ferroelectric lithium tantalate (R3c, no. 161), Li-site vanadium by DD-RSH-CAM (remark: this charge state isn't settled) -> shortest V–O bond length, q = +4 1.73 angstrom, off-center displacement of V (charge state +4) 0.16 angstrom, shortest V–O bond length, q = +3 1.78 angstrom, off-center displacement of V (charge state +3) 0.22 angstrom, shortest V–O bond length, q = +2 2.00 angstrom, off-center displacement of V (charge state +2) 0.17 angstrom
rhombohedral LN (R3c, no. 161), Nb-site vanadium by DFT (r2SCAN) -> shortest V–O bond length, q = 0 1.73 angstrom, off-center displacement of V (charge state 0) 0.08 angstrom, shortest V–O bond length, q = -1 1.74 angstrom, off-center displacement of V (charge state -1) 0.07 angstrom, shortest V–O bond length, q = -2 1.92 angstrom, off-center displacement of V (charge state -2) 0.09 angstrom